Computed values

Task: estimate the r2SCAN result for an O atom (bonded to 2 In and 1 Ga; to 2 In, 1 Ga and 1 Zn without the defect; 2.91 Å from the defect) at an O vacancy holding one H (charge -1; as H on metal; the missing O was bonded to 1 Ga and 2 Zn; nearest metals Ga at 1.8 Å, Zn at 2.1 Å, Zn at 2.6 Å, In at 2.9 Å and Ga at 3.1 Å) in InGaZnO4 in a low-density amorphous state at 5.53 g/cm³ (remark: not checked against measurements; a learned potential made the glass; the structure isn't a minimum in HSE06; it may ionize in a larger cell; metals trap two of the electrons, and in HSE06 such forms are almost never as stable as charge +1; includes a lasting rearrangement of the glass; without the cell's charged background, about 0.2 eV higher per unit of positive charge; with the core hole its sign may differ).
Answer: initial-state chemical shift of the O 1s binding energy from its mean in the defect-free film -0.10 eV and ΔEB(O 1s, initial state) with respect to the same site in the defect-free cell -0.33 eV